## monoclinic Li₄BO₂I₃ (C2)
PBE results
ρ: 2.98 g cm⁻³
energy of cohesion: 3.94 eV/atom